| Formula | Space group | Functional | Lightness in the CIE L*a*b* color space | a* (CIELAB colour) | b* value | Colour coordinate C* (CIELAB) |
|---|---|---|---|---|---|---|
| Hf4C3S | R-3m | r2SCAN | 65 | 5 | 8 | 9 |
| Sc₆Ru₂Al | Immm | r2SCAN | 80 | 0.00 | 4 | 4 |
| AgGa₃Al₄ | Imm2 | r2SCAN | 95 | 0.00 | 0.00 | 0.00 |
| BaAuSn₂ | Cmcm | r2SCAN | 76 | 0.00 | -4 | 4 |